Computed values

Task: estimate the BEEF-vdW + harmonic transition-state theory on rescaled rev-vdW-DF2 geometries and vibrations result for inward migration of F at the Si-terminated t-MoSi2(112) surface (the most weakly bound atom of an adsorbed layer of 9.7 F atoms/nm² (8 per cell), with the others left on the surface, from its most stable site up to 2.15 Å deep to that 2.15 to 4.3 Å deep) (remark: not checked against measurements; a whole plane shifted sideways, so it may depend on the slab's size; a lower route may have been missed).
Answer: lg(k/s⁻¹) at 200 °C -0.9, lg(k/s⁻¹) at 300 °C 1.5 and lg(k/s⁻¹) at 400 °C 3.2

Q: What does transition-state theory on r2SCAN+rVV10 give for the reaction Al-O + HBr → Al-Br + H-O of one molecule with one Al-O bond in a-Al2SiO5 (at one 2.09 Å bond picked for a low transition state, with the attacked Al bonded to 5 O, and the leaving O to 1 Si and 2 Al at angles of 92° and 132° to the bond) (remark: not checked against measurements; a learned potential made the glass; may be several orders of magnitude too high; the search is unsure in glasses with a metal; no tunnelling or back reaction)?
A: The log10 of the first-order rate constant in s⁻¹ at 25 °C for a molecule adjacent to the bond is 0.1 and the log10 of the reaction rate per bond in s⁻¹ at 25 °C, in equilibrium with the gas at 1 bar is 0.1.

Q: What does transition-state theory on r2SCAN+rVV10 give for the reaction Hf-O + H2S → Hf-SH + H-O of one molecule with one Hf-O bond in a-HfSiO4 (at one 2 Å bond picked for a low transition state, with the attacked Hf bonded to 6 O, and the leaving O to 1 Si and 1 Hf at an angle of 164° to the bond) (remark: not checked against measurements; a learned potential made the glass; other bonds change too; may be several orders of magnitude too high; the search is unsure in glasses with a metal; the attacked bond doesn't fully break; a higher saddle may lie on the way; no tunnelling or back reaction)?
A: The log10 of the first-order rate constant in s⁻¹ at 25 °C for a molecule adjacent to the bond is 1.9 and the log10 of the reaction rate per bond in s⁻¹ at 25 °C, in equilibrium with the gas at 1 bar is 1.9.

Q: What does rev-vdW-DF2 + harmonic transition-state theory give for outward diffusion of N at the Ru(10-11) surface (the most weakly bound atom of an adsorbed layer of 10.6 N atoms/nm² (7 per cell), with the others left on the surface, from its most stable site 2.15 to 4.3 Å deep to that up to 2.15 Å deep) (remark: not checked against measurements)?
A: The lg(k/s⁻¹) at 200 °C is 4.9, the lg(k/s⁻¹) at 300 °C is 6.3 and the lg(k/s⁻¹) at 400 °C is 7.3.

Q: What does BEEF-vdW + harmonic transition-state theory on rescaled rev-vdW-DF2 geometries and vibrations give for inward hopping of B atoms at the TiSi(210) surface with Si/Ti termination (axes b < c < a, 1.0 B atoms/nm², from its most stable site up to 2.15 Å deep to that 2.15 to 4.3 Å deep) (remark: not checked against measurements; run without spin, though it may be magnetic; a host atom moved far off its site)?
A: The lg(k/s⁻¹) at 200 °C is -18.1, the lg(k/s⁻¹) at 300 °C is -12.7 and the lg(k/s⁻¹) at 400 °C is -8.9.

Q: What does rev-vdW-DF2 + harmonic transition-state theory give for outward diffusion of O at the Rh(111) surface (the most weakly bound atom of an adsorbed layer of 14.2 O atoms/nm² (8 per cell), with the others left on the surface, from its most stable site up to 2.15 Å deep to that on the surface) (remark: not checked against measurements; the saddle leads to a state with a displaced host atom)?
A: The lg(k/s⁻¹) at 200 °C is 2.0, the lg(k/s⁻¹) at 300 °C is 4.0 and the lg(k/s⁻¹) at 400 °C is 5.5.

Task: estimate the rev-vdW-DF2 + harmonic transition-state theory result for outward F diffusion at the C49-TiSi2(021) surface with Si termination (axes a < c < b, 1.2 F atoms/nm², from its most stable site up to 2.37 Å deep to that on the surface) (remark: not checked against measurements; the real surface would probably be partly covered by its own adatoms; a host atom moved far off its site; metastable, as a structure with a displaced host atom lies lower).
Answer: lg(k/s⁻¹) at 200 °C 9.5, lg(k/s⁻¹) at 300 °C 10.1 and lg(k/s⁻¹) at 400 °C 10.5

Task: estimate the transition-state theory on r2SCAN+rVV10 result for the reaction Si-O + NH3 → Si-NH2 + H-O of one molecule with one Si-O bond in a-La2Si2O7 (at one 1.63 Å bond picked for a low transition state, with the attacked Si bonded to 4 O, and the leaving O to 1 Si and 2 La at angles of 100° and 130° to the bond) (remark: not checked against measurements; a learned potential made the glass; other bonds change too; may be several orders of magnitude too high; the search is unsure in glasses with a metal; the highest of 3 saddles; includes the molecule's move from another atom, where it may react more easily; rough, as the saddle's unstable mode wasn't resolved; no tunnelling or back reaction).
Answer: log10 of the first-order rate constant in s⁻¹ at 25 °C for a molecule adjacent to the bond -2.4